First-principles data

r2SCAN+D3(BJ) predicts that hexagonal thallium gallium disulfide (TlGaS2) in P-6m2 has a calculated smallest direct gap of 0.556 eV. Measurements on TlGaS2 (monoclinic, C2/c) find a smallest direct gap of 2.62 eV (single crystal, low temperature, exciton peak plus estimated exciton binding energy, exciton absorption).
r2SCAN predicts that trigonal Rb2AgI3 in P-3m1 (lattice fixed to that of K2AgI3) has a calculated smallest direct gap of 3.143 eV.
PBEsol predicts that tetragonal Zr2PbSiO8 in I-4m2 has a calculated smallest direct gap of 2.210 eV.
HSEsol predicts that orthorhombic BaSrTiPbO6 in Pmm2 (+0.8% (001) biaxial strain) has a calculated smallest direct gap of 3.011 eV.
r2SCAN predicts that a 2D sheet of WSSe (+1% in-plane biaxial strain) has a calculated smallest direct gap of 1.667 eV.
HSE06@PBE predicts that ferruccite (sodium fluoroborate) (+1% (100) biaxial strain) has a calculated smallest direct gap of 10.47 eV.
PBE+D3(BJ) gives monoclinic InGa7Se4S4 in Cm (+1% uniaxial deformation along [010]) a calculated smallest direct gap of 0.980 eV.
HSE06 predicts that tetragonal lanthanum oxytelluride (La2O2Te) in I4/mmm (-2% (001) biaxial strain) has a calculated smallest direct gap of 3.003 eV.